crystal, space group, system, functional, remark, ⁷⁵As NQCC [MHz]
zinc-blende gallium(III) arsenide, #216, "Si–vacancy defect pair (Si(Ga)–V(Ga)), charge 0, spin 1, about C1 symmetry, nucleus: As with 3 Ga at 2.43 to 2.46 Å, 3.66 Å from the atom with the most spin", PBEsol on HSE06 geometries, "the ground state is unsure; rough, as it's sensitive to the k-mesh", -37.7